Calculated properties

Compound	Space group	Functional	Result
Au4Zn3	R-3	r2SCAN	mean ε2 over 800–2500 nm (interband only, no Drude term) 28
orthorhombic ScZrNiCu	Amm2, orthorhombic	r2SCAN	width of the hyperbolic region 0.00 eV; mean ε2 over 800–2500 nm (interband only, no Drude term) 49
monoclinic ordered Cs1.5K0.5ThSe3	C2/m, monoclinic	r2SCAN+rVV10	shortest Th–Se bond length 2.75 angstrom; shortest K–Se bond length 3.24 angstrom; shortest Cs–Se bond length 3.48 angstrom
tetragonal Zr6RuIr	I4/mmm, tetragonal	r2SCAN	absorption cross section per unit volume of a small sphere in water from 400 to 700 nm 13 μm²/μm³; absorption cross section per unit volume of a small sphere in water from 700 to 1350 nm 4.9 μm²/μm³
V4SnC2As	P-6m2	r2SCAN	interband contribution to ε2 at 0.5 eV 70; interband contribution to ε2 at 0.75 eV 52; interband contribution to ε2 at 1 eV 40; interband contribution to ε2 at 1.25 eV 33; interband contribution to ε2 at 1.5 eV 30; interband contribution to ε2 at 2 eV 17
tetragonal FeAl2Se4	I-4, tetragonal	r2SCAN	formation energy relative to the convex hull 13 meV atom⁻¹; crystal binding energy relative to isolated atoms 3.96 eV per atom; density 4.12 g/cm3
rhombohedral Li2FePuO6	R3, rhombohedral	r2SCAN+U	saturation magnetization 0.66 T
triclinic La4Cu6MnS10	P-1, triclinic	r2SCAN	antiferromagnetic transition temperature 10 K; magnetic transition temperature (MFA) 14 K; Weiss temperature θW -14 K; spin-wave bandwidth 1.5 meV; maximum magnon velocity v_max 1.2 km s⁻¹; lowest spin-wave speed c_min 0.61 km s⁻¹
orthorhombic CoNi2Zn	Pmmm, orthorhombic	r2SCAN	V/N 11.2 Å3/atom
trigonal Gd2SiBr2	P-3m1, trigonal	r2SCAN+rVV10	normalized first moment of the occupied Br 4p projected density of states about the VBM -4.23 eV
Pt5TlSi	P4/mmm	r2SCAN	D(EF) with spin-orbit interaction 0.45 per eV per atom
BaLaPd2As2	P-3m1	r2SCAN	V/N 24.3 Å3/atom
tetragonal Ca2Cu3AuAs4	P-4m2, tetragonal	r2SCAN	average Bader volume of Ca 13.9 Å^3; average Bader volume of Cu 14.4 Å^3; average Bader volume of Au 22.4 Å^3; average Bader volume of As 22.7 Å^3
monoclinic BiGaO3	Cm, monoclinic	r2SCAN	ΔEf -1.67 eV per atom
Nb4ZnSnC2	P-6m2	r2SCAN	unscreened free-carrier plasma energy ħω_p 3.91 eV; lowest of the three principal unscreened plasma energies 3.19 eV; lowest bulk plasmon energy 18.21 eV; solar energy absorption of an opaque layer 43 %; visible light transmission (VLT) through a 10 nm film 27 %; width of the hyperbolic region 0.00 eV
Ba2Au4Ge5	Fmmm	r2SCAN	V/N 23.2 Å3/atom